First-principles data

Crystal, Space group, Method, Average Cu-site bond length (6 nearest neighbors) [Å]
monoclinic Bi₂CuLiSe₄, No. 10, r2SCAN, 2.727
monoclinic SnCdCu₄S₆, No. 10, PBEsol, 2.506
monoclinic WCuPb₂O₆, No. 12, r2SCAN, 2.119
monoclinic BiCu₂LaS₄, No. 10, r2SCAN, 2.700